Simulation summary

4H-SiC (space group P63mc), Pb on Si's site, 4H polytype, hexagonal (h) Si site, neutral, 1e20 defects/cm³ / PBEsol (partly with r2SCAN force constants) + T-matrix and Boltzmann transport (remark: the same calculation in r2SCAN missed its lab check; from a small supercell, whose images affect the defect strongly) / mean phonon-defect scattering rate from the force-constant change alone (2 THz): 0.038 ns⁻¹ / mean phonon-defect scattering rate from the force-constant change alone (3 THz): 0.25 ns⁻¹ / mean phonon-defect scattering rate from the force-constant change alone (4 THz): 1.1 ns⁻¹ / mean phonon-defect scattering rate from the force-constant change alone (6 THz): 17 ns⁻¹ / mean phonon-defect scattering rate from the force-constant change alone (8 THz): 88 ns⁻¹ / mean phonon-defect scattering rate from the force-constant change alone (12 THz): 27 ns⁻¹